First-principles data

Compound; Symmetry; Functional; Result
Tl3UNp2S6; C2/m; r2SCAN+rVV10 shifted to the HSE06 gap; "static refractive index n(0) 3.13; high-frequency relative permittivity 9.82; real refractive index (589 nm) 2.71; birefringence in the long-wavelength limit 0.655; optical anisotropy Δn (589 nm) 0.739; direct absorption edge (α = 1 μm⁻¹) 1.14 eV"
KAgCoCl5; C2/c; r2SCAN+U+rVV10 shifted to the HSE06 gap; "static refractive index n(0) 2.45; high-frequency relative permittivity 5.99; real refractive index (589 nm) 1.73; birefringence in the long-wavelength limit 1.384; optical anisotropy Δn (589 nm) 0.701; direct absorption edge (α = 1 μm⁻¹) 1.24 eV"
Na2Cr2US6; C2/m; r2SCAN shifted to the HSE06 gap; "static refractive index n(0) 2.45; high-frequency relative permittivity 5.99; real refractive index (589 nm) 2.67; birefringence in the long-wavelength limit 0.359; optical anisotropy Δn (589 nm) 0.654; direct absorption edge (α = 1 μm⁻¹) 1.85 eV"
LiMn2SbO6; R3; r2SCAN+U shifted to the HSE06 gap; "static refractive index n(0) 2.37; high-frequency relative permittivity 5.62; real refractive index (589 nm) 3.38; birefringence in the long-wavelength limit 0.060; optical anisotropy Δn (589 nm) 0.340; direct absorption edge (α = 1 μm⁻¹) 2.04 eV"
Cs2SrU2S7; I4/mmm; r2SCAN+rVV10 shifted to the HSE06 gap; "static refractive index n(0) 2.45; high-frequency relative permittivity 5.99; real refractive index (589 nm) 2.93; birefringence in the long-wavelength limit 0.080; optical anisotropy Δn (589 nm) 0.065; direct absorption edge (α = 1 μm⁻¹) 2.06 eV"
ordered Hf0.875Zr0.125O2; P-1; r2SCAN shifted to the HSE06 gap; "static refractive index n(0) 2.07; high-frequency relative permittivity 4.29; real refractive index (589 nm) 2.10; birefringence in the long-wavelength limit 0.069; optical anisotropy Δn (589 nm) 0.074; Abbe no. 47"
Na4PbO4; P-1; r2SCAN shifted to the HSE06 gap; "static refractive index n(0) 1.80; high-frequency relative permittivity 3.25; real refractive index (589 nm) 1.91; birefringence in the long-wavelength limit 0.091; optical anisotropy Δn (589 nm) 0.106; Abbe no. 7.7"
Rb2NaYBr6; P2_1/c; r2SCAN+rVV10 shifted to the HSE06 gap; "static refractive index n(0) 1.73; high-frequency relative permittivity 3.01; real refractive index (589 nm) 1.77; birefringence in the long-wavelength limit 0.005; optical anisotropy Δn (589 nm) 0.005; Abbe no. 33"
NiRuF6; R-3; r2SCAN+U shifted to the HSE06 gap; "static refractive index n(0) 1.73; high-frequency relative permittivity 2.99; real refractive index (589 nm) 1.77; birefringence in the long-wavelength limit 0.032; optical anisotropy Δn (589 nm) 0.039; direct absorption edge (α = 1 μm⁻¹) 2.50 eV"
Tl2BeGeTe4; I-42m; r2SCAN+rVV10 shifted to the HSE06 gap; "static refractive index n(0) 3.49; high-frequency relative permittivity 12.2; real refractive index (589 nm) 4.20; birefringence in the long-wavelength limit 0.209; optical anisotropy Δn (589 nm) 1.083; direct absorption edge (α = 1 μm⁻¹) 1.23 eV"
C14H14O4; P-1; r2SCAN+rVV10 shifted to the HSE06 gap; "static refractive index n(0) 1.80; high-frequency relative permittivity 3.23; real refractive index (589 nm) 1.86; birefringence in the long-wavelength limit 0.373; optical anisotropy Δn (589 nm) 0.468; Abbe no. 14"
C10H10Br4Cl2N2O2U; P-1; r2SCAN+rVV10 shifted to the HSE06 gap; "static refractive index n(0) 1.79; high-frequency relative permittivity 3.19; real refractive index (589 nm) 1.83; birefringence in the long-wavelength limit 0.254; optical anisotropy Δn (589 nm) 0.281; Abbe no. 23"
Ca5MnCl12; C2/m; r2SCAN+U+rVV10 shifted to the HSE06 gap; "static refractive index n(0) 1.69; high-frequency relative permittivity 2.86; real refractive index (589 nm) 1.71; birefringence in the long-wavelength limit 0.041; optical anisotropy Δn (589 nm) 0.043; Abbe no. 46"
Sr2TmBiO6; R-3; r2SCAN shifted to the HSE06 gap; "static refractive index n(0) 1.97; high-frequency relative permittivity 3.89; real refractive index (589 nm) 2.02; birefringence in the long-wavelength limit 0.027; optical anisotropy Δn (589 nm) 0.026; Abbe no. 26"
KNpCl6; P-31c; r2SCAN+rVV10 shifted to the HSE06 gap; "static refractive index n(0) 1.81; high-frequency relative permittivity 3.26; real refractive index (589 nm) 1.87; birefringence in the long-wavelength limit 0.021; optical anisotropy Δn (589 nm) 0.030; direct absorption edge (α = 1 μm⁻¹) 2.95 eV"
C8H16O5Sn; C2/c; r2SCAN+rVV10 shifted to the HSE06 gap; "static refractive index n(0) 1.62; high-frequency relative permittivity 2.63; real refractive index (589 nm) 1.64; birefringence in the long-wavelength limit 0.085; optical anisotropy Δn (589 nm) 0.093; Abbe no. 48"
CsInO2; Pna2_1; r2SCAN shifted to the HSE06 gap; "static refractive index n(0) 1.83; high-frequency relative permittivity 3.34; real refractive index (589 nm) 1.88; birefringence in the long-wavelength limit 0.040; optical anisotropy Δn (589 nm) 0.042; Abbe no. 20"
Ca4BiSbO; I4mm; r2SCAN shifted to the HSE06 gap + spin-orbit coupling; "static refractive index n(0) 2.85; high-frequency relative permittivity 8.14; real refractive index (589 nm) 3.36; birefringence in the long-wavelength limit 0.106; optical anisotropy Δn (589 nm) 0.032; direct absorption edge (α = 1 μm⁻¹) 1.41 eV"
C16H12F3NO4; P-1; r2SCAN+rVV10 shifted to the HSE06 gap; "static refractive index n(0) 1.87; high-frequency relative permittivity 3.51; real refractive index (589 nm) 2.04; birefringence in the long-wavelength limit 0.680; optical anisotropy Δn (589 nm) 1.001; direct absorption edge (α = 1 μm⁻¹) 2.85 eV"
ScGaO3; C2/c; r2SCAN shifted to the HSE06 gap; "static refractive index n(0) 1.89; high-frequency relative permittivity 3.58; real refractive index (589 nm) 1.92; birefringence in the long-wavelength limit 0.059; optical anisotropy Δn (589 nm) 0.061; Abbe no. 42"
Cs2NbF7; C2/c; r2SCAN shifted to the HSE06 gap; "static refractive index n(0) 1.55; high-frequency relative permittivity 2.39; real refractive index (589 nm) 1.56; birefringence in the long-wavelength limit 0.031; optical anisotropy Δn (589 nm) 0.032; Abbe no. 67"
PtAsP; P2_13; r2SCAN shifted to the HSE06 gap; "static refractive index n(0) 4.25; high-frequency relative permittivity 18.1; real refractive index (589 nm) 5.37; direct absorption edge (α = 1 μm⁻¹) 1.79 eV; theoretical absorption threshold measured from the band-gap energy 0.67 eV; direct absorption edge (α = 10 μm⁻¹) 1.94 eV"
Na2Ca3PuS6; C2/m; r2SCAN shifted to the HSE06 gap; "static refractive index n(0) 2.25; high-frequency relative permittivity 5.05; real refractive index (589 nm) 2.35; birefringence in the long-wavelength limit 0.139; optical anisotropy Δn (589 nm) 0.029; direct absorption edge (α = 1 μm⁻¹) 1.95 eV"
Cs4Rb2BiSb; P-6m2; r2SCAN shifted to the HSE06 gap + spin-orbit coupling; "static refractive index n(0) 2.76; high-frequency relative permittivity 7.61; real refractive index (589 nm) 2.01; birefringence in the long-wavelength limit 0.079; optical anisotropy Δn (589 nm) 0.138; direct absorption edge (α = 1 μm⁻¹) 0.64 eV"
YTa3O9; P1; r2SCAN shifted to the HSE06 gap; "static refractive index n(0) 2.07; high-frequency relative permittivity 4.28; real refractive index (589 nm) 2.12; birefringence in the long-wavelength limit 0.015; optical anisotropy Δn (589 nm) 0.017; Abbe no. 29"
Sr2CuReN4; P21/m; r2SCAN shifted to the HSE06 gap; "static refractive index n(0) 2.59; high-frequency relative permittivity 6.70; real refractive index (589 nm) 2.87; birefringence in the long-wavelength limit 0.137; optical anisotropy Δn (589 nm) 0.182; direct absorption edge (α = 1 μm⁻¹) 2.03 eV"
AlGeF5; Immm; r2SCAN shifted to the HSE06 gap; "static refractive index n(0) 1.57; high-frequency relative permittivity 2.46; real refractive index (589 nm) 1.59; birefringence in the long-wavelength limit 0.028; optical anisotropy Δn (589 nm) 0.033; Abbe no. 40"
CuIBr3; P-1; r2SCAN+rVV10 shifted to the HSE06 gap; "static refractive index n(0) 2.73; high-frequency relative permittivity 7.45; real refractive index (589 nm) 1.95; birefringence in the long-wavelength limit 1.958; optical anisotropy Δn (589 nm) 1.515; direct absorption edge (α = 1 μm⁻¹) 1.38 eV"
TlMnNpSe3; P2_1/m; r2SCAN+rVV10 shifted to the HSE06 gap; "static refractive index n(0) 2.70; high-frequency relative permittivity 7.29; real refractive index (589 nm) 2.79; birefringence in the long-wavelength limit 0.300; optical anisotropy Δn (589 nm) 1.070; direct absorption edge (α = 1 μm⁻¹) 1.84 eV"
KNaTeO3·3H2O; P31c; r2SCAN shifted to the HSE06 gap; "static refractive index n(0) 1.65; high-frequency relative permittivity 2.73; real refractive index (589 nm) 1.68; birefringence in the long-wavelength limit 0.071; optical anisotropy Δn (589 nm) 0.079; Abbe no. 39"
Cs2Tl2PtO6; C2/m; r2SCAN shifted to the HSE06 gap; "static refractive index n(0) 2.25; high-frequency relative permittivity 5.07; real refractive index (589 nm) 2.41; birefringence in the long-wavelength limit 0.345; optical anisotropy Δn (589 nm) 0.466; direct absorption edge (α = 1 μm⁻¹) 2.93 eV"
RbNaNiP2; Cmcm; r2SCAN shifted to the HSE06 gap; "static refractive index n(0) 2.75; high-frequency relative permittivity 7.59; real refractive index (589 nm) 3.61; birefringence in the long-wavelength limit 0.515; optical anisotropy Δn (589 nm) 1.520; direct absorption edge (α = 1 μm⁻¹) 1.94 eV"